Computed values

With rev-vdW-DF2//r2SCAN+rVV10, we obtain for a neutral Te atom on Si's site in clean Si(001)-(2×1) with a top layer of P (2.36 nm² cell) (remark: r2SCAN+rVV10 missed its lab check; includes a rearrangement of the surface) an energy change on moving the atom from the ninth to the fourth layer, between dimer rows of -0.33 eV.
Calculations on a neutral S atom on Si's site in clean Si(001)-2×1, with its top layer of As (2.36 nm² cell) with RPBE//r2SCAN+rVV10 (remark: r2SCAN+rVV10 missed its lab check; may include the trapping of the dopant's carrier; the dopant has lost some of that site's bonds) yield an energy change on moving the atom from the ninth to the fourth layer, between dimer rows of 0.01 eV.
With HSE06-D3(BJ)//r2SCAN+rVV10, we obtain for a neutral S atom on Si's site in clean Si(001)-2×1 (4-dimer supercell) (1.18 nm² cell) (remark: r2SCAN+rVV10 missed its lab check; includes a rearrangement of the surface; its electronic state is in doubt) an energy change on moving the atom from the ninth to the fourth layer, between dimer rows of -0.38 eV and a segregation energy to the 4th atomic layer from the 9th, under a dimer row (negative = energetically favored) of -1.63 eV.